TaZrN3 (space group #62); r2SCAN; energy offset between the first and second valence bands: 0.59 eV
ordered Cd0.75Zn0.25S (space group #215); r2SCAN; energy offset between the first and second valence bands: 0.00 eV
C15H18NOP (space group #4); r²SCAN+rVV10; energy offset between the first and second valence bands: 0.08 eV
Cr2InKO8 (space group #148); r2SCAN; energy offset between the first and second valence bands: 0.00 eV
Bi2OSF2 (space group Pmc21); r²SCAN+rVV10; energy offset between the first and second valence bands: 0.01 eV
ZnSr2AsN (space group #11); r2SCAN; energy offset between the first and second valence bands: 0.56 eV
RhAlSe3 (space group #62); r2SCAN; energy offset between the first and second valence bands: 0.00 eV
Rb3Tl3CaCl8 (space group R-3m); r²SCAN+rVV10; energy offset between the first and second valence bands: 0.00 eV